First-principles data

| Formula | Case | Method | Remark | Result |
|---|---|---|---|---|
| bare θ-TaN(0001), ending in Ta | surface Ta atom (bonded to H and 3 N; level with the adsorbate-free surface's top heavy atom) beside reacted MeOH (split into CH3O (on Ta) and H (on Ta)), adsorbed at a surface density of 1.12 × 10¹⁴ per cm² | r2SCAN on r2SCAN+rVV10 geometries | the surface is metastable, as it has a lower form; other products may be lower | Bader charge of Ta (ground state) 0.97 e; Bader charge of Ta (with the core hole, counting its charge) 0.33 e |
| bare (110)-oriented tantalum surface | surface Ta atom (bonded to 10 Ta, and to Cl of the adsorbate; level with the adsorbate-free surface's top heavy atom; one of 5 alike) beside the adsorbed product of the step SiH2Cl* → SiH2* + Cl* (earlier: SiH2Cl2 dissociates at its bond to Cl), adsorbed at a surface density of 0.81 × 10¹⁴ per cm² | r2SCAN on r2SCAN+rVV10 geometries | the product may have lower forms | Bader charge of Ta (ground state) 0.06 e; Bader charge of Ta (with the core hole, counting its charge) -0.62 e; range of the initial-state Ta 4f7/2 shifts over the like atoms (highest less lowest) 0.08 eV |